{"formula": "a-Al2O3 slab with 7.2 surface OH per nm²", "case": "reaction Mo(CO)6 → Mo(CO)5* + CO at a full inhibitor layer of trimethoxy(phenyl)silane (bound by SiPh(OMe)3 + H* → SiC8H11O2* + CH4O; 1.8 per nm²), supercell area 1.11 nm², p_gas = 10 Pa", "xc": "transition-state theory on optB88-vdW//r²SCAN+rVV10", "remark": "not checked against measurements; one patch of a glass that a learned potential made; the slab has a lower form; with estimated vibrations", "log10 of the site-normalized net reaction rate in s⁻¹ at 150 °C, with competing channels neglected": -13.3, "log10 of the site-normalized net reaction rate in s⁻¹ at 250 °C, with competing channels neglected": -10.7, "log10 of the site-normalized net reaction rate in s⁻¹ at 350 °C, with competing channels neglected": -8.9}
{"formula": "(110) face of silicon in which every outermost atom carries one hydrogen atom", "case": "methoxo(methyl)bis(methylcyclopentadienyl)hafnium adsorbed, lateral cell area: 1.25 nm²", "xc": "r²SCAN+rVV10", "dipole moment change per cell upon adsorption (positive end outward = positive) [e Å]": -0.21, "shift in the adsorption energy due to zero-point vibrations [eV]": 0.00, "harmonic adsorption entropy at 250 °C and 1 bar [J/(mol K)]": -197}
{"formula": "bare W(110)", "case": "reaction Hf(NMe2)4 → C8H23HfN4* + H* (by C-H scission; Hf(NMe2)4 = tetrakis(dimethylamido)hafnium) at a full inhibitor layer of dichlorodimethylsilane (bound by SiMe2Cl2 → SiC2H6* + 2 Cl*; 2.0 per nm²), less one molecule per cell,, 1.48 nm² cell, gas at 10 Pa", "xc": "transition-state theory on rev-vdW-DF2//r²SCAN+rVV10", "remark": "not checked against measurements; with estimated vibrations", "Arrhenius activation energy referenced to the adsorbed state at 250 °C [eV]": 0.18, "log10 of the first-order rate constant for reaction of the adsorbed species, in s⁻¹, at 250 °C": 6.8, "log10 kr (reverse reaction, kr in s⁻¹) at 250 °C": 10.5, "log10 of the reactive sticking coefficient at 250 °C": -5.1}
{"formula": "amorphous MoO3 with 4.1 OH per nm² (a model of molybdenum's native oxide), carrying the product of O-H* + Ru(EtCp)(dmpd) → O-Ru(EtCp)* + Hdmpd", "case": "reaction Ru(EtCp)* + H2 → RuH* + EtCpH, 1.46 nm² cell, gas at 10 Pa", "xc": "transition-state theory on rev-vdW-DF2//r²SCAN+rVV10", "remark": "not checked against measurements; from a constrained structure, not a true saddle; one patch of a glass that a learned potential made; the precursor's own reaction is doubtful; with estimated vibrations", "log10 of the first-order rate constant for reaction of the adsorbed species, in s⁻¹, at 250 °C": 1.1}
{"formula": "Cl-covered m-HfO2(-111) (terminal: 2.3 nm⁻², bridging: 6.9 nm⁻²)", "case": "reaction Cl* + HfCp(NMe2)3 → NMe2* + Hf(C5H5)Cl(NMe2)2 (HfCp(NMe2)3 = (cyclopentadienyl)tris(dimethylamido)hafnium), supercell area 1.31 nm², p_gas = 10 Pa", "xc": "transition-state theory on optB88-vdW//r²SCAN+rVV10", "remark": "r2SCAN+rVV10 missed its lab check on sticking probabilities; includes the strain of a crowded layer", "Arrhenius activation energy referenced to the adsorbed state at 250 °C [eV]": 1.87, "log10 of the first-order rate constant for reaction of the adsorbed species, in s⁻¹, at 250 °C": -7.1, "log10 kr (reverse reaction, kr in s⁻¹) at 250 °C": -5.9, "log10 of the reactive sticking coefficient at 250 °C": -18.0}
{"formula": "Cu (111), bare", "case": "reaction Ru(tmm)(CO)3 → Ru(CO)3* + tmm* (Ru(tmm)(CO)3 = tricarbonyl(trimethylenemethane)ruthenium) at a full inhibitor layer of butanoic acid (bound by nPrCOOH → C4H7O2* + ½ H2; 6.1 per nm²), less one molecule per cell,, supercell area 1.48 nm², p_gas = 10 Pa", "xc": "transition-state theory on optB88-vdW//r²SCAN+rVV10", "remark": "not checked against measurements; an unconfirmed saddle; the inhibitors move aside, over an unknown barrier; the product can fall back, so it assumes a further step that takes 1 s; with estimated vibrations", "log10 of the site-normalized net reaction rate in s⁻¹ at 150 °C, with competing channels neglected": -27.1, "log10 of the site-normalized net reaction rate in s⁻¹ at 250 °C, with competing channels neglected": -24.5, "log10 of the site-normalized net reaction rate in s⁻¹ at 350 °C, with competing channels neglected": -22.6}
{"formula": "hydroxylated hexagonal La2O3(0001), with 10.0 OH per nm²", "case": "reaction [C4H9S]* + MoO2Cl2 → Cl* + [C4H9S]MoO2Cl at a full inhibitor layer of butanethiol (bound by BuSH + OH* → C4H9S* + H2O; 5.8 per nm²), 1.20 nm² cell, gas at 10 Pa", "xc": "transition-state theory on rev-vdW-DF2//r²SCAN+rVV10", "remark": "not checked against measurements; from a constrained structure, not a true saddle; in the adsorbed product the ligand only bridges to the surface; other bonds change too; the constraint may raise the top; the slab has a lower form; the surface has many forms, and lower ones may exist; with estimated vibrations", "log10 kr (reverse reaction, kr in s⁻¹) at 400 °C": 10.1}
{"formula": "a-Si3N4 with 4.3 NH2/nm² and 4.3 NH/nm²", "case": "bis(ethylcyclopentadienyl)ruthenium adsorbed on a full inhibitor layer of 1,2-ethanedithiol (bound by ethanedithiol + NH2* → C2H5S2* + NH3; 3.4 per nm²), less one molecule per cell,, lateral cell area: 1.16 nm²", "xc": "r²SCAN+rVV10", "remark": "one patch of a glass that a learned potential made; the reference layer relaxed to a lower form; the slab has a lower form", "shortest adsorbate–surface C–H distance (C of the adsorbate, H of the surface) [Å]": 2.45, "vertical distance of the precursor's Ru above the undisturbed layer's highest heavy atom [Å]": 1.8, "adsorbate net charge from Bader analysis [e]": -0.02}
{"formula": "bare WC(0001), ending in W", "case": "MoCl5 adsorbed on a full inhibitor layer of (dimethylamino)trimethylsilane (bound by SiMe3(NMe2) → SiC4H12N* + CH3*; 1.1 per nm²), 0.88 nm² cell, gas at 10 Pa", "xc": "transition-state theory on optB88-vdW//r²SCAN+rVV10", "remark": "not checked against measurements; with estimated vibrations", "log10(equilibrium coverage) of the molecularly adsorbed species at 400 °C, as a fraction of sites and with reactions neglected": 0.0}
{"formula": "Mo (110), bare", "case": "MoCl5 adsorbed on a full inhibitor layer of 1-hexene (bound by BuCHCH2 → BuCHCH2*; 3.3 per nm²), less one molecule per cell,, supercell area 1.54 nm², p_gas = 10 Pa", "xc": "transition-state theory on rev-vdW-DF2//r²SCAN+rVV10", "remark": "not checked against measurements; the inhibitors move aside, over an unknown barrier; with estimated vibrations", "log10(equilibrium coverage) of the molecularly adsorbed species at 400 °C, as a fraction of sites and with reactions neglected": 0.0}
{"formula": "bare NiAl(110)", "case": "reaction MoO2Cl2 → MoO2Cl* + Cl* at a full inhibitor layer of butanethiol (bound by BuSH → C4H9S* + ½ H2; 6.5 per nm²), 0.92 nm² cell", "xc": "rev-vdW-DF2//r²SCAN+rVV10", "remark": "not checked against measurements; an inhibitor lifts off the surface, over an unknown barrier; from a constrained structure, not a true saddle; includes a rearrangement of the surface; the inhibitors move aside, over an unknown barrier; the top may be a constrained point on the way into the layer", "transition-state level, with the zero of energy at the separated reactants [eV]": 0.69, "surface reaction barrier starting from the adsorbed state [eV]": 1.24, "shift of the transition-state energy by the inhibitor, inhibited less uninhibited surface, each at its best site [eV]": 2.87}
{"formula": "hydroxylated monoclinic ZrO2(-111) with 4.5 bridging OH nm⁻²", "case": "HfCl4 adsorbed on a full inhibitor layer of acetic acid (bound by AcOH + OH* → C2H3O2* + H2O; 4.5 per nm²), lateral cell area: 1.33 nm²", "xc": "transition-state theory on r²SCAN+rVV10", "remark": "not checked against measurements; the adsorbed precursor has a lower state, perhaps behind a barrier; with estimated vibrations", "log10 of the prefactor of molecular desorption in s⁻¹ at 250 °C": 17.3}
{"formula": "clean c-TaN(100), distorted", "case": "reaction Hf(NMe2)4 → C8H23HfN4* + H* (by C-H scission, on the surface's metal atoms; Hf(NMe2)4 = tetrakis(dimethylamido)hafnium) at a full inhibitor layer of aniline (bound by aniline → C6H6N* + ½ H2; 3.9 per nm²), supercell area 1.54 nm², p_gas = 10 Pa", "xc": "transition-state theory on r²SCAN+rVV10", "remark": "not checked against measurements; a product has no bond to the surface, and might desorb; from a constrained structure, not a true saddle; its electronic state is in doubt; the ideal slab's distortion is peculiar to this cell; with estimated vibrations", "log10 kr (reverse reaction, kr in s⁻¹) at 250 °C": -6.3}
{"formula": "H/Si0.5Ge0.5(100)-(2×1) (two H per dimer, one on each atom)", "case": "reaction Ge-H* + MoOCl4 → Ge-Cl* + MoHOCl3, supercell area 1.22 nm², p_gas = 10 Pa", "xc": "transition-state theory on r²SCAN+rVV10", "remark": "this method missed its lab check on sticking probabilities; an electron probably moves on adsorption; one random arrangement of the alloy; with estimated vibrations", "log10 of the attempt frequency for reaction from the adsorbed state in s⁻¹ at 250 °C": 12.2, "log10 of the first-order rate constant for reaction of the adsorbed species, in s⁻¹, at 250 °C": 3.9}
{"formula": "Ru (0001), bare", "case": "bis(ethylcyclopentadienyl)ruthenium adsorbed on a full inhibitor layer of 1-octanethiol (bound by OctSH → C8H17S* + ½ H2; 5.7 per nm²), less one molecule per cell,, lateral cell area: 1.57 nm²", "xc": "optB88-vdW//r²SCAN+rVV10", "remark": "not checked against measurements; the reference layer relaxed to a lower form", "ΔE_ads for the molecularly adsorbed state (negative = stable) [eV]": -0.74}
{"formula": "O-MoO2Br*-bearing amorphous Ta2O5 surface with 4.7 OH per nm², made by O-H* + MoO2Br2 → O-MoO2Br* + HBr", "case": "reaction MoO2Br* + H2 → MoHO2* + HBr, supercell area 1.27 nm², p_gas = 10 Pa", "xc": "transition-state theory on optB88-vdW//r²SCAN+rVV10", "remark": "not checked against measurements; one patch of a glass that a learned potential made; the adsorbed and transition states count from slightly different forms of the surface; the precursor's own reaction is doubtful; the slab has a lower form", "Arrhenius activation energy referenced to the adsorbed state at 250 °C [eV]": 1.53, "log10 of the first-order rate constant for reaction of the adsorbed species, in s⁻¹, at 250 °C": -4.9}